First-principles data

According to AM05, the (110) surface of Pt3Au (space group Pmmm) (4.6 Å film) (remark: doubtful) has a near-Fermi-level density of states (DOS, window half-width ≈ 0.2 eV) of 1.704 states/eV per atom.
At the optPBE-vdW level, a Nb_Sn center (site 2 of 2) in Se10Sn4Ta (space group P-3m1, #164) (1 in 12) shows a near-Fermi-level density of states (DOS, window half-width ≈ 0.4 eV) of 0.234 states/eV per atom.
According to DFT-PBEsol, the (100) surface of NpCuPO (space group P4/nmm) (5.6 Å film) has a vacuum work function of 3.9 eV.
At the hybrid DFT (HSE06) level, a neutral Ir vacancy in Ru4Ir (space group R-3m) (35-atom cell) shows a near-Fermi-level density of states (DOS, window half-width ≈ 0.4 eV) of 0.831 states/eV per atom.
At the MACE-MPA-0 (machine-learned potential) level, a neutral Al vacancy (site 2 of 2) in In2Al3Sb5 (space group I-4m2) (30-atom cell, from the pure elements) shows a formation energy of 1.5 eV.
According to hybrid DFT (HSE06), a V_Ca^{0} center (site 2 of 2) in CaGeO3 (space group C2/c, #15) (40-atom cell) has a calculated largest gap near EF of 3.196 eV, a calculated E_LUMO − E_HOMO of 1.744 eV, a total spin magnetic moment of the cell of 2 Bohr magnetons and a maximum local spin moment of 0.780 Bohr magnetons.
At the DFT (r2SCAN) level, a neutral Mg interstitial in Mg2Au (space group Pnma) (24-atom cell) shows a near-Fermi-level density of states (DOS, window half-width ≈ 0.4 eV) of 0.290 states/eV per atom.
At the hybrid DFT (HSE06) level, an In_Ge center in lithium niobate-type GeO3Zn (1 in 8) (remark: doubtful: the run may have ended in a false, metastable or unconverged electronic or spin state) shows a calculated largest gap near EF of 3.475 eV.
At the hybrid DFT (HSE06) level, zircon-type O4ScV (space group I41/amd, #141) shows a modulus of rigidity (Hill average) of 47.43 GPa, an E_VRH of 129.8 GPa, an elastic modulus C11 of 272.9 GPa, an elastic modulus C12 of 84.39 GPa, an elastic modulus C13 of 112.3 GPa and an elastic modulus C33 of 320.6 GPa.
At the optPBE-vdW level, the (010) surface of TiCoNi2Al2 (space group Cmmm) (18.6 Å film) (remark: doubtful: it includes the strain energy of another functional's geometry) shows a surface energy σ of 1.4 J m-2.
According to DFT (LDA), an Al_Ga center in F3GaH3N (space group C2, #5) (1 in 6) (remark: doubtful: the cells may differ in a second way, such as a distortion that only some of them made, so their differences needn't come from the stated change) has a calculated largest gap near EF of 5.472 eV and a calculated E_LUMO − E_HOMO of 5.472 eV.
At the EV93 level, the (101) surface of Gd2O2Te (space group I4/mmm) (3.7 Å film) shows a VBM depth below vacuum of 3.0 eV.